Calculated properties

WVO4 (P2_1/c) (spin-restricted) was studied in r2SCAN, where its DOS near E_F (about ±0.4 eV) equals 0.564 states/eV per atom. Within MACE-MPA-0 (machine-learned potential), Cu3Au-type Ni3Pt is found to have a Hill shear modulus of 92.86 GPa, an isotropic Young's modulus in the Voigt–Reuss–Hill (VRH) scheme of 243.2 GPa, a C11 of 292.3 GPa, a C12 of 172.9 GPa and a C44 of 124.9 GPa. Within MACE-MPA-0 (machine-learned potential), CaZn5O6 (Cm) (remark: without LO-TO splitting) is found to have a top zone-centre optical mode of 520 1/cm. Sr2HfTiO6 (P4/mbm) was studied in PBEsol, where its ΔE_f equals -3.39 eV/atom.